DFT results

compound, space group, method, remark, result
UCo4Pb, F-43m, MGGAC, -, density of states within about 0.2 eV of the Fermi level 0.932 states/eV per atom
C₂H₇N₃O₂, No. 2, mBJ, -, mean electron mass 5.39 electron masses
quaternary Heusler TiFeCoAl, -, DFT-r2SCAN, -, calculated smallest direct gap 0.410 eV
FeIn₄, No. 229, DFT-PBEsol, doubtful, density of states within about 0.2 eV of the Fermi level 0.390 states/eV per atom